compound	space group	functional	result
BaSr4Co2N4	P4/ncc	DFT (r2SCAN)	Ba 5p orbital occupancy per atom 5.9; occupied Ba 5p band centre relative to the VBM -13.35 eV; Co 3d orbital occupancy per atom 7.6; occupied Co 3d band centre relative to the VBM -1.71 eV; N 2p orbital occupancy per atom 4.6; occupied N 2p band centre relative to the VBM -2.16 eV
CrFe₆Al₅	Cmmm, No. 65	DFT (r2SCAN)	Cr 3d orbital occupancy per atom 5.1; normalized first moment of the occupied Cr 3d projected density of states about EF -2.00 eV; Fe 3d orbital occupancy per atom 6.9; normalized first moment of the occupied Fe 3d projected density of states about EF -2.46 eV; Al 3p orbital occupancy per atom 2.5; normalized first moment of the occupied Al 3p projected density of states about EF -3.93 eV
Sr₄NiAu	C2/c, No. 15	DFT (r2SCAN)	Ni 3d orbital occupancy per atom 9.2; normalized first moment of the occupied Ni 3d projected density of states about EF -1.19 eV; Au 5d orbital occupancy per atom 9.9; normalized first moment of the occupied Au 5d projected density of states about EF -4.84 eV
Ra₆TeS₅	C2/m, No. 12	r2SCAN+rVV10	Te 5s orbital occupancy per atom 1.9; occupied Te 5s band centre relative to the VBM -8.95 eV; Te 5p orbital occupancy per atom 5.5; occupied Te 5p band centre relative to the VBM -0.49 eV; S 3p orbital occupancy per atom 5.5; occupied S 3p band centre relative to the VBM -0.87 eV
ScNbIr₂Sb₂	Pmn2₁, No. 31	DFT (r2SCAN)	Sc 3d orbital occupancy per atom 1.9; occupied Sc 3d band centre relative to the VBM -2.15 eV; Nb 4d orbital occupancy per atom 4.1; occupied Nb 4d band centre relative to the VBM -2.83 eV; Ir 5d orbital occupancy per atom 8.1; occupied Ir 5d band centre relative to the VBM -3.23 eV
Sr5V3O12Br	P63/m	DFT (r2SCAN)	V 3d orbital occupancy per atom 3.0; occupied V 3d band centre relative to the VBM -2.74 eV; O 2p orbital occupancy per atom 5.0; occupied O 2p band centre relative to the VBM -1.64 eV; Br 4p orbital occupancy per atom 5.7; occupied Br 4p band centre relative to the VBM -1.18 eV
C₄H₁₆N₂O₈S₂Zn	C2/m, No. 12	r2SCAN+rVV10	C 2p orbital occupancy per atom 3.2; occupied C 2p band centre relative to the VBM -4.28 eV; O 2p orbital occupancy per atom 4.9; occupied O 2p band centre relative to the VBM -2.59 eV; S 3p orbital occupancy per atom 1.2; occupied S 3p band centre relative to the VBM -5.80 eV
Fe₂As₂O₇·2H₂O	P2₁/c, No. 14	r2SCAN+U	Fe 3d orbital occupancy per atom 6.2; occupied Fe 3d band centre relative to the VBM -3.30 eV; H 1s orbital occupancy per atom 0.3; occupied H 1s band centre relative to the VBM -8.77 eV; As 4s orbital occupancy per atom 0.5; occupied As 4s band centre relative to the VBM -10.67 eV
K2NHS2O7	P21/c	DFT (r2SCAN)	K 3p orbital occupancy per atom 6.0; occupied K 3p band centre relative to the VBM -10.78 eV; N 2p orbital occupancy per atom 3.6; occupied N 2p band centre relative to the VBM -4.10 eV; H 1s orbital occupancy per atom 0.4; occupied H 1s band centre relative to the VBM -6.82 eV
CsCaCrCl6	P312	r2SCAN+U+rVV10	Cs 5p orbital occupancy per atom 6.0; occupied Cs 5p band centre relative to the VBM -6.05 eV; Cr 3d orbital occupancy per atom 4.4; occupied Cr 3d band centre relative to the VBM -1.79 eV; Cl 3p orbital occupancy per atom 5.6; occupied Cl 3p band centre relative to the VBM -1.41 eV
YInO3	P63/mmc	DFT (r2SCAN)	O 2p orbital occupancy per atom 5.0; occupied O 2p band centre relative to the VBM -1.63 eV
CrNiP₂	Pmc2₁, No. 26	DFT (r2SCAN)	Cr 3d orbital occupancy per atom 5.3; normalized first moment of the occupied Cr 3d projected density of states about EF -2.55 eV; Ni 3d orbital occupancy per atom 8.8; normalized first moment of the occupied Ni 3d projected density of states about EF -2.94 eV; P 3p orbital occupancy per atom 3.6; normalized first moment of the occupied P 3p projected density of states about EF -4.91 eV
ZrTiPd₂	P2₁/m, No. 11	DFT (r2SCAN)	Zr 4d orbital occupancy per atom 3.0; normalized first moment of the occupied Zr 4d projected density of states about EF -2.32 eV; Ti 3d orbital occupancy per atom 2.8; normalized first moment of the occupied Ti 3d projected density of states about EF -1.65 eV; Pd 4d orbital occupancy per atom 9.2; normalized first moment of the occupied Pd 4d projected density of states about EF -3.82 eV
MgTeO₄	Cmmm, No. 65	DFT (r2SCAN)	Te 5s orbital occupancy per atom 0.7; occupied Te 5s band centre relative to the VBM -10.01 eV; Te 5p orbital occupancy per atom 1.3; occupied Te 5p band centre relative to the VBM -5.84 eV; O 2p orbital occupancy per atom 5.1; occupied O 2p band centre relative to the VBM -2.77 eV
Mo₄P₃	Pnma, No. 62	DFT (r2SCAN)	Mo 4d orbital occupancy per atom 5.4; normalized first moment of the occupied Mo 4d projected density of states about EF -3.04 eV; P 3p orbital occupancy per atom 3.4; normalized first moment of the occupied P 3p projected density of states about EF -4.97 eV
Ni₂InSn	Pmm2, No. 25	DFT (r2SCAN)	Ni 3d orbital occupancy per atom 8.9; normalized first moment of the occupied Ni 3d projected density of states about EF -2.02 eV; In 5s orbital occupancy per atom 1.2; normalized first moment of the occupied In 5s projected density of states about EF -6.18 eV; In 5p orbital occupancy per atom 2.3; normalized first moment of the occupied In 5p projected density of states about EF -3.75 eV
La₂FeZnC	P4/mmm, No. 123	DFT (r2SCAN)	La 5d orbital occupancy per atom 2.4; normalized first moment of the occupied La 5d projected density of states about EF -1.85 eV; La 4f orbital occupancy per atom 0.2; normalized first moment of the occupied La 4f projected density of states about EF -1.46 eV; Fe 3d orbital occupancy per atom 6.6; normalized first moment of the occupied Fe 3d projected density of states about EF -2.15 eV
NH4WCl6	C2/c	r2SCAN+U+rVV10	N 2p orbital occupancy per atom 4.2; occupied N 2p band centre relative to the VBM -8.32 eV; H 1s orbital occupancy per atom 0.4; occupied H 1s band centre relative to the VBM -8.32 eV; W 5d orbital occupancy per atom 3.7; occupied W 5d band centre relative to the VBM -3.95 eV
Rb3LuSb2O6	P-3m1	DFT (r2SCAN)	Sb 5s orbital occupancy per atom 1.3; occupied Sb 5s band centre relative to the VBM -6.61 eV; Sb 5p orbital occupancy per atom 1.8; occupied Sb 5p band centre relative to the VBM -3.23 eV; O 2p orbital occupancy per atom 5.1; occupied O 2p band centre relative to the VBM -2.21 eV
Zr₃Au₂Al₇	R3̄m, No. 166	DFT (r2SCAN)	Zr 4d orbital occupancy per atom 3.2; normalized first moment of the occupied Zr 4d projected density of states about EF -2.20 eV; Au 5d orbital occupancy per atom 9.6; normalized first moment of the occupied Au 5d projected density of states about EF -6.54 eV; Al 3p orbital occupancy per atom 2.4; normalized first moment of the occupied Al 3p projected density of states about EF -4.32 eV
Ti₂Rh₅Sn	Pbam, No. 55	DFT (r2SCAN)	Ti 3d orbital occupancy per atom 2.7; normalized first moment of the occupied Ti 3d projected density of states about EF -2.67 eV; Rh 4d orbital occupancy per atom 8.3; normalized first moment of the occupied Rh 4d projected density of states about EF -2.85 eV; Sn 5s orbital occupancy per atom 1.3; normalized first moment of the occupied Sn 5s projected density of states about EF -8.75 eV
K₂ThI₂Br₄	I4/mmm, No. 139	r2SCAN+rVV10	K 3p orbital occupancy per atom 6.0; occupied K 3p band centre relative to the VBM -12.99 eV; Th 6d orbital occupancy per atom 2.3; Th 5f orbital occupancy per atom 0.7; occupied Th 5f band centre relative to the VBM -0.82 eV; I 5p orbital occupancy per atom 5.4
C₁₃H₇Cl₂N₂O₂	P1̄, No. 2	r2SCAN+rVV10	C 2p orbital occupancy per atom 2.7; occupied C 2p band centre relative to the VBM -5.37 eV; H 1s orbital occupancy per atom 0.7; occupied H 1s band centre relative to the VBM -6.19 eV; O 2p orbital occupancy per atom 4.4; occupied O 2p band centre relative to the VBM -3.55 eV
Ba2YPuS6	P21/c	r2SCAN+rVV10	S 3p orbital occupancy per atom 4.8; occupied S 3p band centre relative to the VBM -1.44 eV